Simulation summary

We ran HSE06 hybrid DFT on monoclinic SbB<sub>3</sub>N<sub>4</sub> (Cm) and found that its computed lowest direct band-gap energy E<sub>dir</sub> is 0.804 eV.
We ran HSE06 hybrid DFT on ZnHfN2 (P3m1) and found that its computed lowest direct band-gap energy E<sub>dir</sub> is 3.682 eV, its Hill-averaged shear modulus G<sub>H</sub> is 95.80 GPa, its modulus of elasticity (Hill average) is 247.7 GPa, its elastic constant C<sub>11</sub> is 381.4 GPa, its elastic constant C<sub>12</sub> is 136.6 GPa and its elastic constant C<sub>13</sub> is 93.04 GPa.